{"formula": "CuAuBr6", "sg": "P3", "xc": "DFT (r2SCAN)", "density [g/cm3]": 5.698, "average nearest-neighbor distance [Å]": 2.542, "unit cell dimension a [Å]": 6.582, "c-axis length [Å]": 17.24}
{"formula": "Nb3TiSi2Sn2", "sg": "P-3m1", "case": "P-3m1 order with 20% unlike pairs", "xc": "AM05", "DOS near EF (about ±0.4 eV) [states/eV per atom]": 0.539}
{"formula": "A-lanthanum sesquioxide", "case": "-2% uniaxial strain along [11-20]", "xc": "WC", "harmonic mean of the directional hole effective masses [m_e]": 1.359}
{"formula": "MnFe5GeGa", "sg": "Amm2", "case": "+0.5% uniaxial strain along [010]", "xc": "DFT (r2SCAN)", "calculated energy gap [eV]": 0.00}